Calculated properties

When CaCdO2 (P4/mmm, tetragonal) is calculated with PBEsol, the volume is 14 Å³/atom. We ran PET-MAD-S 1.6 (machine-learned potential) on GaAlPSb (Cm) and found that its bulk elastic modulus is 64 GPa. When a two-dimensional crystal of CIY (uniaxially strained by +2% along a shortest lattice vector) is calculated with PBE, the average DOS within approximately ±0.2 eV of the Fermi level is 0.293 states/eV per atom, the elastic strain energy is 2.609 meV/atom and the σ2D (uniaxial, tensile positive) is 1.810 N/m. When Al3As2P (Cmc21) is calculated with HSE06@PBE, the calculated electronic band gap is 2.5 eV. We ran PBE on WP (tungsten monophosphide) (P-6m2, hexagonal) (+3% (0001) biaxial strain, out-of-plane dimension fixed) (remark: without LO-TO splitting) and found that its maximum zone-center phonon frequency (no LO-TO splitting) is 368 cm-1. When Co3Ni3S3Sn4Te (Cm, monoclinic) (-2.4% [010] uniaxial strain) is calculated with PBEsol, the cell length a is 9.558 Å, the length of lattice vector b is 5.235 Å, the cell length c is 9.379 Å, the density is 7.880 g/cm3, the average nearest-neighbor distance ⟨dNN⟩ is 2.310 Å and the smallest first-neighbour distance of tin is 2.618 Å. We ran PBE on Ag2CaNi9 (P6_3/mmc, hexagonal) and found that its cell length a is 4.857 Å and its cell length c is 15.63 Å. When RbTlPtI6 (F-43m) is calculated with PW91, the heat of formation is -0.7 eV atom⁻¹. When Sn2Pb2SeTe3 (Pm) is calculated with LDA, the hole effective mass (harmonic mean over directions) is 0.203 m_e. We ran PET-OMat-S (machine-learned potential) on AgAu2CuSn2 (Cmcm, orthorhombic) ((001)-plane biaxial strain: +1.2%) and found that its elastic strain energy is 1.898 meV/atom and its mean in-plane normal stress in the tension-positive convention is 1.246 GPa. We ran PBEsol on beta-palladium monohydride (+1.6% (001) biaxial strain, out-of-plane dimension fixed) and found that its average DOS within approximately ±0.2 eV of the Fermi level is 0.242 states/eV per atom, its Fermi velocity averaged over the Fermi surface is 7.538 10⁵ m/s, its elastic strain energy is 5.133 meV/atom and its mean in-plane normal stress in the tension-positive convention is 6.176 GPa. We ran PBE on LaYCo10 (Pmmm) and found that its heat of formation is -0.1 eV atom⁻¹. We ran r2SCAN on TaN (tantalum(III) nitride) (I4_1md, tetragonal) and found that its cell length a is 2.906 Å, its cell length c is 10.25 Å, its density is 14.96 g/cm3, its average nearest-neighbor distance ⟨dNN⟩ is 2.218 Å, its smallest first-neighbour distance of nitrogen is 2.218 Å and its maximum distance from N to its first-shell neighbors is 2.258 Å. Measurements on TaN (hexagonal, P-62m) find a density of 14.1 g/cm³ (directly measured, not X-ray density). We ran PBEsol on Al2NiZnZr2 (C2/m, monoclinic) ((001)-plane biaxial strain: -2%) and found that its average DOS within approximately ±0.2 eV of the Fermi level is 0.673 states/eV per atom, its elastic strain energy is 8.731 meV/atom and its mean in-plane normal stress in the tension-positive convention is -4.507 GPa. We ran GFN1-xTB (tight binding) on AlGaP2 (P-4m2, tetragonal) ((001)-plane biaxial strain: +2%) and found that its elastic strain energy is 5.527 meV/atom and its mean in-plane normal stress in the tension-positive convention is 1.969 GPa. We ran PBE on As2O9PbSb2 (I4/mmm, tetragonal) (pressure: 5 GPa) and found that its relative volume variation is -5.167 %.